We ran PET-OMat-S (machine-learned potential) on ordered CdS0.25Se0.5Te0.25 (I-42m) and found that its cell volume per atom is 30.4 Å^3/atom.

When SrMg2As2 (P-3m1) (in the unit cell of SrMg2P2) is calculated with HSE, the calculated Eg is 1.91 eV.

We ran DD-r2SCANH on Zr3GeO8 (I-42m) and found that its calculated Eg is 6.48 eV.

When SnGe (P3m1) (at 3 GPa) is calculated with GGA-PBEsol, the cell volume per atom is 27.3 Å^3/atom.

When Sr2IrPdN2 (Pmmm) is calculated with DFT-LDA, the electronic density of states near the Fermi level (within about 0.2 eV) is 0.350 states/eV per atom.

When NbS2Br2 (P-1) is calculated with HSE06+D3(BJ), the formation energy from the elements is -1.15 eV/atom.

When Li7TaO6 (R3) ((11-20) in-plane biaxial strain of -1.5%) is calculated with rev-vdW-DF2, the calculated minimum direct band gap is 4.812 eV.

When ordered Rb0.5K0.5Se0.5S0.5 (P3m1) is calculated with PET-MAD-S 1.6 (machine-learned potential), the formation energy from the elements is -1.12 eV/atom.